A C atom (bonded to 3 H and C) of intact adsorbed HNEtMe on bare Cu(111) surface (adsorption density 1.14 nm⁻²) was studied in r²SCAN+rVV10, where its minimum bond distance r<sub>min</sub>(C–H) equals 1.09 Å, its longest C–H bond equals 1.10 Å, its bonded C–C distance equals 1.51 Å and its height relative to the topmost heavy atom of the surface before adsorption equals 3.2 Å.

A C atom (bonded to 3 H and N; C-N 1.46 Å) of intact adsorbed SiH2(NMe2)2 on (2×2)-O/Ru(0001) (0.25 ML, hcp hollow) (adsorption density 0.99 nm⁻²) was studied in r²SCAN+rVV10 (remark: at best metastable, as a reacted form is lower; a bond of the surface opens), where its minimum bond distance r<sub>min</sub>(C–H) equals 1.09 Å, its longest C–H bond equals 1.11 Å and its height relative to the topmost heavy atom of the surface before adsorption equals 1.5 Å.

Within r²SCAN+rVV10, a C atom (bonded to 3 H and N; C-N 1.49 Å) of intact adsorbed Zr(NEtMe)4 on β-Si<sub>3</sub>N<sub>4</sub> (0001) surface without adsorbates (adsorption density 0.67 nm⁻²) (remark: the surface is metastable, as it has a lower form; partly dissociated, with a bond stretched by over 18%) is found to have a minimum bond distance r<sub>min</sub>(C–H) of 1.08 Å, a longest C–H bond of 1.09 Å and a height relative to the topmost heavy atom of the surface before adsorption of 1.7 Å.

Within r²SCAN+rVV10, a C atom (in C12H29N3Ta; bonded to 2 H, N and C; one of 4 alike) of the adsorbed product of the step O-H* + Ta(NtBu)(NEt2)3 → O-Ta(NtBu)(NEt2)2* + HNEt2 on hydroxylated α-Al2O3(0001), with 15.3 bridging OH per nm² (coverage 0.73 per nm²) (remark: the product may have lower forms) is found to have a minimum bond distance r<sub>min</sub>(C–H) of 1.09 Å, a longest C–H bond of 1.10 Å, a C–N bond length of 1.46 Å, a bonded C–C distance of 1.52 Å and a height relative to the topmost heavy atom of the surface before adsorption of 2.9 Å.